Calculated properties

compound  space group  method  Im ε_inter at ħω = 0.5 eV  Im ε_inter at ħω = 0.75 eV  Im ε_inter at ħω = 1 eV  Im ε_inter at ħω = 1.25 eV  Im ε_inter at ħω = 1.5 eV  Im ε_inter at ħω = 2 eV
Sc8Ge3SbTe4  R-3m  r2SCAN  0.55  2.2  9.0  14  17  14